Formula & System & Theory & Remark & Isotropic component of the germanium-73 hyperfine tensor [MHz] & ⁷³Ge axial hyperfine parameter b (defined by A∥ = a + 2b) [MHz] \\
\hline
diamond-cubic germanium & divacancy (VGe–VGe), at the measured lattice, charge -1, spin 1/2, about Cs symmetry, nucleus: Ge with 4 Ge at 2.45 to 2.50 Å, 2.5 Å from the atom with the most spin, mean of 2 alike, the higher in isotropic coupling's size of 2 such & DFT-HSE06 & this charge is never the stable one; may be spin-contaminated; the isotropic part lacks core polarization & -16.8 & -2.85 \\